Simulation summary

DFT (PBEsol) run on otherwise H-covered Si(110), band of the scissor of SiH2 bonded to two Si (one mode per cell) at the reacting site after the step Si2H6(g) → Si2H5* + H* (at two bonded surface atoms (bare Si and bare Si)), 1.3 nm² cell (remark: the product may have lower forms) finished: vibrational frequency in the harmonic approximation = 855 cm^-1
DFT (PBEsol) run on a-SiO2 terminated by OH at an areal density of 4.1 nm⁻², band of the bend of OH bonded to Si (the 3rd highest in wavenumber of 4 such; one mode per cell) at the reacting site after the step O-H* + O-MoCl4* → (O)2MoCl3* + HCl (earlier: MoCl5 binds at O-H and loses Cl as HCl), lateral cell size 1.5 nm² (remark: such values missed their lab check in r2SCAN+rVV10; one small patch, and a learned potential made the glass; the product may have lower forms) finished: vibrational frequency in the harmonic approximation = 828 cm^-1
r2SCAN+rVV10 run on 4H-SiC(0001) passivated with one OH group per surface silicon, band of the torsion of CH3 bonded to Si (2 modes per cell) at the reacting site after the step O-H* + SiMe3(NMe2) → O-SiMe3* + HNMe2, lateral cell size 1.0 nm² (remark: an idealized termination; the product may have lower forms; less sure, as it couples to atoms that were held) finished: intensity-weighted band centre (harmonic) = 318 cm^-1, harmonic band position after H → D exchange = 237 cm^-1
r2SCAN+rVV10 run on hydroxylated α-Al2O3(0001), with 15.3 bridging OH per nm², gain peak (mostly the O-H stretch of weakly hydrogen-bonded OH bonded to two Al) in the infrared difference spectrum (after less before, reacting groups only, field normal to the surface, 20 cm-1 line width) of the step O-H* + MoCl5 → O-MoCl4* + HCl, 1.4 nm² cell (remark: such values missed their lab check in r2SCAN+rVV10; the product may have lower forms) finished: vibrational frequency in the harmonic approximation = 3732 cm^-1
rev-vdW-DF2 run on clean (111) surface of copper, band of the twist of CH2 bonded to C and S (mixed with the rock of CH3 bonded to C; the higher in wavenumber of 2 such; one mode per cell) at the reacting site after the step EtSH → SEt* + H* (EtSH dissociates at a bond to H), lateral cell size 0.9 nm² (remark: such values missed their lab check in r2SCAN+rVV10; the product may have lower forms) finished: vibrational frequency in the harmonic approximation = 1204 cm^-1
rev-vdW-DF2 run on OH-covered monoclinic HfO2(-111) (2.3 terminal OH nm⁻², 2.3 bridging OH nm⁻²), band of the bend of OH bonded to two Hf (the 2nd highest in wavenumber of 4 such; one mode per cell) at the reacting site after the step O-H* + SiMe3(NMe2) → O-SiMe3* + HNMe2, lateral cell size 1.3 nm² (remark: such values missed their lab check in r2SCAN+rVV10; the product may have lower forms) finished: vibrational frequency in the harmonic approximation = 862 cm^-1
DFT (PBEsol) run on (OH + H)/GaN(10-10) at full coverage (one OH atop each surface Ga, one H atop each surface N), band of the N-H stretch of weakly hydrogen-bonded NH bonded to three Ga (6 modes per cell), lateral cell size 1.0 nm² finished: intensity-weighted band centre (harmonic) = 3221 cm^-1
r2SCAN+rVV10 run on hydroxylated (10-10)-oriented wurtzite ZnO surface with 3.0 × 10¹⁴ terminal OH, 3.0 × 10¹⁴ bridging OH and 3.0 × 10¹⁴ H2O per cm², band of the torsion of OH bonded to Zn (4 modes per cell), lateral cell size 1.3 nm² (remark: such values missed their lab check in r2SCAN+rVV10) finished: intensity-weighted band centre (harmonic) = 455 cm^-1, harmonic band position after H → D exchange = 344 cm^-1
r2SCAN+rVV10 run on β-phase Si3N4 (0001) surface with areal densities of 6.0 OH/nm² and 6.0 NH/nm², band of the Si-O stretch of OH bonded to Si (mixed with the antisymmetric Si-N stretch of NH bonded to two Si; motion of the slab's own bonds; 15 modes per cell), lateral cell size 1.5 nm² (remark: such values missed their lab check in r2SCAN+rVV10) finished: intensity-weighted band centre (harmonic) = 930 cm^-1, harmonic band position after H → D exchange = 826 cm^-1
DFT (PBEsol) run on AlN(10-10), with one NH2 on each top Al and one H on each top N, band of the bend of NH bonded to three Al (the 4th highest in wavenumber of 4 such; one mode per cell) at the reacting site after the step N-H* + SiMe3(NMe2) → N-SiMe3* + HNMe2, 0.9 nm² cell (remark: the product may have lower forms) finished: vibrational frequency in the harmonic approximation = 871 cm^-1
RPBE at r2SCAN's lattice run on monoclinic ZrO2 (space group P21/c), La on Zr's site next to interstitial H, charge 0, C1 symmetry, local vibrational mode: the highest of 2, mainly a stretch of O-H (remark: the structure may be metastable in r2SCAN; rough, as the stretch pulls hard on its neighbours) finished: vibrational frequency in the harmonic approximation = 3239 cm^-1
r2SCAN+rVV10 run on clean (110) surface of molybdenum, band of the up-and-down vibration of H bonded to three Mo (mixed with the in-plane vibration of H bonded to three Mo; 2 modes per cell) at the reacting site after the step H2 → H* + H* (H2 dissociates at a bond to H), lateral cell size 1.1 nm² (remark: such values missed their lab check in r2SCAN+rVV10; the product may have lower forms) finished: intensity-weighted band centre (harmonic) = 1180 cm^-1, harmonic band position after H → D exchange = 835 cm^-1